* low-density amorphous InGaZnO₄ (4.75 g/cm³), Zn atom (bonded to 4 O; 3.92 Å from the defect) at an O vacancy holding one H (charge +1; as H on metal; the missing O was bonded to 1 In and 2 Ga; nearest metals In at 2.0 Å, Ga at 2.7 Å, Ga at 2.9 Å, Zn at 3.2 Å and Zn at 3.3 Å): LAK on r2SCAN geometries (remark: such values missed their lab check; a learned potential made the glass; includes a lasting rearrangement of the glass) quadrupole coupling C_Q of ⁶⁷Zn 25.6 MHz
* amorphous InGaZnO_x (In/Ga/Zn molar ratio 1/1/2), Zn atom (bonded to 4 O; 2.75 Å from the defect) at interstitial H (charge -1; as a hydroxyl; nearest metals Zn at 2.3 Å, Zn at 2.4 Å, In at 2.5 Å, Zn at 2.8 Å and Zn at 3.1 Å): LAK on r2SCAN geometries (remark: such values missed their lab check; a learned potential made the glass; metals trap two of the electrons, and in HSE06 such forms are almost never as stable as charge +1) quadrupole coupling C_Q of ⁶⁷Zn 16.5 MHz
* amorphous InGaZnO_x (In/Ga/Zn molar ratio 1/3/6), Zn atom (bonded to 4 O; 3.45 Å from the defect) at an O vacancy holding one H (charge -1; as H on metal; the missing O was bonded to 2 In, 1 Ga and 1 Zn; nearest metals In at 2.0 Å, Zn at 2.0 Å, Ga at 2.5 Å, In at 2.6 Å and Zn at 3.1 Å): HSE06 on r2SCAN geometries (remark: such values missed their lab check; a learned potential made the glass; the structure isn't a minimum in HSE06; metals trap two of the electrons, and in HSE06 such forms are almost never as stable as charge +1; includes a lasting rearrangement of the glass) quadrupole coupling C_Q of ⁶⁷Zn 51.9 MHz
* gallium zinc oxide (amorphous, 1 Ga per 5 Zn), Zn atom (neighbours O at 1.91, 1.95 and 2.01 Å; H at 1.66 Å; nearest metal Ga at 2.76 Å; 1.5 Å from the defect) at an O vacancy holding one H (charge +1; as H on metal; the missing O was bonded to 1 Ga and 3 Zn; nearest metals Zn at 1.5 Å, Zn at 2.1 Å, Zn at 2.1 Å, Ga at 2.4 Å and Zn at 3.4 Å): HSE06 on r2SCAN geometries (remark: such values missed their lab check; a learned potential made the glass) quadrupole coupling C_Q of ⁶⁷Zn 16.5 MHz, field-gradient asymmetry η 0.77
* amorphous In-Ga-Zn oxide (In:Ga:Zn = 1:1:4), Zn atom (bonded to 4 O; 2.63 Å from the defect) at interstitial H (charge -1; as H on metal; nearest metals Zn at 1.7 Å, Zn at 1.8 Å, Zn at 2.4 Å, Zn at 2.6 Å and Zn at 2.6 Å): HSE06 on r2SCAN geometries (remark: such values missed their lab check; a learned potential made the glass; usually not the lowest form at this charge) quadrupole coupling C_Q of ⁶⁷Zn -15.6 MHz
* indium zinc oxide (amorphous, 1 In per 1 Zn), Zn atom (bonded to 4 O at 1.89 to 2.08 Å) (the lower in coupling of 2 such), non-defective cell, melt-quench realization 2: LAK on r2SCAN geometries (remark: such values missed their lab check; a learned potential made the glass) quadrupole coupling C_Q of ⁶⁷Zn -24.6 MHz
* amorphous In-Ga-Zn oxide (In:Ga:Zn = 1:2:1), Zn atom (neighbours O at 2.06, 2.10, 2.12 and 2.41 Å; H at 1.55 Å; nearest metal In at 2.88 Å; 1.55 Å from the defect) at interstitial H (charge -1; as H on metal; nearest metals Zn at 1.5 Å, Ga at 2.1 Å, In at 3.3 Å, Zn at 3.4 Å and Ga at 3.5 Å): HSE06 on r2SCAN geometries (remark: such values missed their lab check; a learned potential made the glass; usually not the lowest form at this charge; includes a lasting rearrangement of the glass) quadrupole coupling C_Q of ⁶⁷Zn -32.0 MHz, field-gradient asymmetry η 0.32
* indium zinc oxide (amorphous, 1 In per 3 Zn), Zn atom (bonded to 4 O; 2.25 Å from the defect) at interstitial H (charge +1; as a hydroxyl; nearest metals Zn at 2.3 Å, Zn at 2.4 Å, Zn at 2.4 Å, Zn at 2.6 Å and Zn at 2.6 Å): r²SCAN (remark: such values missed their lab check; a learned potential made the glass; the sign means little, as η is near 1) quadrupole coupling C_Q of ⁶⁷Zn 18.4 MHz, field-gradient asymmetry η 0.94